Calculated properties

## rubidium sodium titanium oxide (RbNaTiO3) [No. 15]
HSE06, of the electrons alone, at long wavelengths results
double refraction: 0.192
real part of the refractive index: 1.741

## wurtz-stannite Li2CdGeO4
r²SCAN, of the electrons alone, at long wavelengths results
double refraction: 0.075
real part of the refractive index: 1.815

## bismuth gallium sulfide (BiGa2S4) [No. 126]
r²SCAN, of the electrons alone, at long wavelengths results
double refraction: 0.035
real part of the refractive index: 2.518

## β-GaAlO3
r²SCANh, of the electrons alone, at long wavelengths results
double refraction: 0.042
real part of the refractive index: 1.799

## Sc4V2O9 [P-3c1]
HSE06, on the structure from r²SCAN+U, of the electrons alone, at long wavelengths results
double refraction: 0.072
real part of the refractive index: 2.101

## barium lutetium oxide (Ba3Lu4O9) [No. 146]
r²SCAN, of the electrons alone, at long wavelengths results
double refraction: 0.034
real part of the refractive index: 1.999

## lead aluminum oxide (PbAl2O4) [No. 40]
r²SCAN0, of the electrons alone, at long wavelengths results
double refraction: 0.037
real part of the refractive index: 1.797
measured: PbAl2O4 (phase not stated): refractive index 1.91 (at 589 nm, in the basal plane)

## La3SmCr4O12 [Pm]
HSE06, on the structure from r²SCAN+U, of the electrons alone, at long wavelengths results
double refraction: 0.022
real part of the refractive index: 2.205

## nickel vanadium oxide (Ni2V4O9) [No. 9]
HSE06, on the structure from r²SCAN+U, of the electrons alone, at long wavelengths results
double refraction: 0.071
real part of the refractive index: 2.580

## HfSi2O6 [No. 15]
HSE06, of the electrons alone, at long wavelengths results
double refraction: 0.044
real part of the refractive index: 1.680

## AgCu2PS4 [No. 31]
r²SCAN, of the electrons alone, at long wavelengths results
double refraction: 0.073
real part of the refractive index: 2.794

## chalcopyrite LiGaTe2
HSE06+D3, of the electrons alone, at long wavelengths results
double refraction: 0.080
real part of the refractive index: 2.562

## CdAlSbTe [No. 29]
r²SCAN, of the electrons alone, at long wavelengths results
double refraction: 0.031
real part of the refractive index: 2.951

## cesium yttrium oxide (CsYO2) [No. 194]
r²SCANh, of the electrons alone, at long wavelengths results
double refraction: 0.040
real part of the refractive index: 1.916

## Be2PN3 [No. 36]
r²SCAN, of the electrons alone, at long wavelengths results
double refraction: 0.050
real part of the refractive index: 2.084

## zircon-type GdVO4
HSE06, on the structure from r²SCAN+U, of the electrons alone, at long wavelengths results
double refraction: 0.184
real part of the refractive index: 1.957